According to PET-MAD-S 1.6 (machine-learned potential), AlIn in P4/mmm has an enthalpy of mixing ΔH_mix with respect to pure I4/mmm indium and I4/mmm aluminum of 190.7 meV per atom.